DFT results

r²SCAN+rVV10 run on ScAl3N4(010) on top of tetragonal MoO2(101) (remark: this method missed its lab check) finished: electronic permittivity of the film along the normal = 4.80
r²SCAN+rVV10 run on W(110) on CaF2(110) (fluorite structure) (remark: this method failed a lab check: a work of adhesion's change between two substrates) finished: work of separation = 0.73 J/m², work of adhesion (at most twice the metal's surface energy) = 0.73 J/m², contact angle = 145 degrees
a dielectric-dependent hybrid + SOC run on KSb0.75Ta0.25O3/LaSc0.5Al0.5O3 heterojunction, pseudomorphic on KSb0.75Ta0.25O3(001) finished: hole barrier from the first layer into the second = -0.617 eV, calculated first layer's gap = 3.131 eV, calculated second layer's gap = 6.272 eV
r²SCAN+rVV10 run on Nb(110) on HfO2(100) (polar orthorhombic hafnia structure) finished: spacing = 1.43 Å
r²SCAN+rVV10 run on Os(10-10) on top of Nb4N5(100) finished: work of separation = 3.54 J/m², shortest distance across = 2.02 Å, contact potential = 2.01 eV
r²SCAN+rVV10 run on MgAl2O4(100) on top of Fe(100) (remark: this method missed its lab check) finished: electronic permittivity of the film along the normal = 2.94
DFT (r2SCAN) run on largely disordered Au3Hf on amorphous HfSiO4 with 4.5 O/nm² between them (remark: a learned potential made the glass; this method failed its lab check) finished: effective work function = 4.791 eV
r²SCAN with HSE06 band edges run on ScGa on Ge(111) (remark: this method failed its lab check) finished: electron barrier = 0.52 eV, hole barrier = 0.13 eV
r²SCAN+rVV10 run on CuZn(110)/ML arsenene contact finished: unrelaxed work of separation = 0.866 J/m², spacing = 2.415 Å, work function of the contact = 4.896 eV, change of vacuum level on adding the sheet = -0.698 eV
r²SCAN+rVV10 run on Fm-3m HoS(100) on Fd-3m MgAl2O4(110) finished: shortest distance across = 2.16 Å, interface dipole = -0.96 eV
r²SCAN+rVV10 run on fcc Co(110) on top of trigonal GeO2(10-11) finished: shortest distance across = 1.97 Å, interface dipole = -0.38 eV
r²SCAN+rVV10 with HSE06 band edges run on WTe2/W0.75Mo0.25Se2 van der Waals heterostructure (remark: this method failed a lab check: barrier for holes) finished: hole barrier from the lower sheet into the upper = -0.610 eV
r²SCAN+rVV10 run on Pm-3m HoHg(110) on C2/c LaNbO4(010) (remark: this method failed a lab check: work of separation) finished: work of separation = 1.60 J/m²
r²SCAN+rVV10 run on Pbam Y4C5(010) on Pnma SrY2O4(100) (remark: this method failed a lab check: work of separation) finished: work of separation = 0.99 J/m²
DFT (r2SCAN) run on RhGa on β-Ga2O3(-201) finished: interface energy = 1.60 J/m²
r²SCAN+rVV10 with HSE06 band edges run on HfSiO4(100)/K2PdCl6(111) heterojunction finished: valence offset (film less substrate) = -0.24 eV, conduction offset (film less substrate) = 4.92 eV
r²SCAN+rVV10 with HSE06 band edges run on R-3 MnTiO3(01-12) on P63mc ZnO(11-20) finished: valence offset (film less substrate) = 0.99 eV, conduction offset (film less substrate) = 1.82 eV
hybrid DFT (HSE06) run on P in place of Si at the interface of Al(001) on Si(001), 1.69×10¹⁴ per cm² (remark: the contact is strongly strained; a lone dopant may differ; an idealized interface; the same calculation in r2SCAN failed its lab check) finished: energy relative to the main interface site (in place of Si, in the interior of Si) = 1.57 eV, energy relative to the main interface site (in place of Si, in the third atomic layer of Si) = 0.85 eV, energy relative to the main interface site (in place of Si, in the first atomic layer of Si) = 0.00 eV
r²SCAN+rVV10 run on I41/a CaMoO4(112) on P41212 TeO2(110) finished: work of separation = 0.65 J/m², shortest distance across = 2.45 Å, interface dipole = 0.41 eV
r²SCAN+rVV10 run on TiRu(110) on top of InP(110) finished: shortest distance across = 2.49 Å, interface dipole = 0.58 eV
r²SCAN+rVV10 run on SrGa4(112) on top of PbS(100) (remark: this method failed a lab check: work of separation) finished: work of separation = 0.82 J/m²
HSE06 + SOC run on GaSb/CdTe0.375S0.625 heterojunction, pseudomorphic on InAs(110) finished: hole barrier from the first layer into the second = 1.220 eV, calculated first layer's gap = 0.619 eV, calculated second layer's gap = 1.286 eV
r²SCAN+rVV10 run on CrN(100) on top of cubic CdS(100) finished: work of separation = 0.98 J/m², shortest distance across = 2.27 Å, interface dipole = -0.05 eV
r²SCAN with hybrid band edges run on a-GeO2/Si3Ge (remark: a learned potential made the glass; this method failed its lab check) finished: electron barrier = 1.039 eV, hole barrier = 4.691 eV